Simulation summary

Calculations on a (10-10)-oriented Y6RuGa2 surface in P-62m (film 6.7 angstroms in thickness) with optPBE-vdW yield a near-Fermi-level density of states (DOS, window half-width ≈ 0.2 eV) of 1.362 states/eV per atom.

With rev-vdW-DF2, we obtain for a (001) slab of HfZr2Rh3 (thickness t ≈ 15 Å (ordered-cell indices), Ir substitution at the outermost Rh sites) a near-Fermi-level density of states (DOS, window half-width ≈ 0.2 eV) of 0.486 states/eV per atom.

With LDA, we obtain for a (101)-oriented Ti2Cr surface in I4/mmm (film 11.6 angstroms in thickness) a near-Fermi-level density of states (DOS, window half-width ≈ 0.2 eV) of 1.693 states/eV per atom.

Calculations on Fe2Al3 in I4/mmm with WC yield a near-Fermi-level density of states (DOS, window half-width ≈ 0.2 eV) of 0.931 states/eV per atom, a degree of spin polarisation around EF of -13.70 % and a highest spin moment of any atom of 0.077 μB.

Calculations on a (001)-oriented InSnSe3 surface in P-1 (film 21.6 angstroms in thickness) with PBEsol yield a near-Fermi-level density of states (DOS, window half-width ≈ 0.2 eV) of 0.233 states/eV per atom.

Calculations on the (10-10) surface of Ti3Ir2Ge3 in P-62m (18.3 Å film) with HSE06 yield a near-Fermi-level density of states (DOS, window half-width ≈ 0.2 eV) of 0.506 states/eV per atom.

With PBEsol, we obtain for a (010)-oriented Y6C2N surface in C2/m (film 3.5 angstroms in thickness) a near-Fermi-level density of states (DOS, window half-width ≈ 0.2 eV) of 1.002 states/eV per atom.

Calculations on a (001)-oriented W2Pt4Ni3 surface in C2/m (film 15.1 angstroms in thickness) with r²SCAN yield a near-Fermi-level density of states (DOS, window half-width ≈ 0.2 eV) of 0.587 states/eV per atom.

Calculations on the (110) surface of MgZr2Mo in P4/mmm (4.8 Å film) with HSE06 yield a near-Fermi-level density of states (DOS, window half-width ≈ 0.2 eV) of 0.789 states/eV per atom.

Calculations on the (10-10) surface of Fe6SiGe2 in P-62m (22.3 Å film) with PBEsol yield a near-Fermi-level density of states (DOS, window half-width ≈ 0.2 eV) of 0.714 states/eV per atom, a degree of spin polarisation around EF of -55.64 % and a highest spin moment of any atom of 2.500 μB.

With PBEsol, we obtain for the (100) surface of CaPtPdGa5 in Imm2 (9.8 Å film) a near-Fermi-level density of states (DOS, window half-width ≈ 0.2 eV) of 0.470 states/eV per atom.

Calculations on a (101)-oriented Rh3BSn surface in P4/mbm (film 10.2 angstroms in thickness) with BEEF-vdW yield a near-Fermi-level density of states (DOS, window half-width ≈ 0.2 eV) of 0.514 states/eV per atom.

Calculations on Pt3In in P6_3/mmc with PBEsol yield a near-Fermi-level density of states (DOS, window half-width ≈ 0.2 eV) of 0.829 states/eV per atom.

With r²SCAN, we obtain for a (10-10)-oriented IrPt2 surface in P-3m1 (film 16.7 angstroms in thickness) a near-Fermi-level density of states (DOS, window half-width ≈ 0.2 eV) of 1.375 states/eV per atom.

Calculations on a (11-20) slab of IrRhNi2Al4 (approximately 8 Å thick, {110} in cubic notation, with silver replacing the outermost aluminum) with HSE06 yield a near-Fermi-level density of states (DOS, window half-width ≈ 0.2 eV) of 0.315 states/eV per atom.

With HISS, we obtain for a (11-20)-oriented ordered Ta2Ga0.5Al0.5C surface in P-6m2 (film 7.7 angstroms in thickness) a near-Fermi-level density of states (DOS, window half-width ≈ 0.2 eV) of 0.417 states/eV per atom.